DFT results

| crystal | space group | theory | compression modulus [GPa] |
|---|---|---|---|
| Lu<sub>4</sub>AsTe<sub>3</sub> | Cmmm | PET-OMAD-S (machine-learned potential) | 57 |
| Mn<sub>5</sub>Rh | Cmmm | MACE-MPA-0 (machine-learned potential) | 123 |